## CsLiMnTe2 (space group I-4m2)
HSE results
remark: not the ground state
largest local spin magnetic moment μ_spin: 4.650 μB

## CGeSi6 (space group Amm2)
r²SCAN results
mass per unit volume: 2.972 g cm⁻³
mean NN distance: 2.147 Å
lattice parameter along the a axis: 3.667 Å
lattice parameter b: 7.398 Å
c: 10.43 Å
mean distance d_avg of the 4 nearest atoms from the C site: 2.070 Å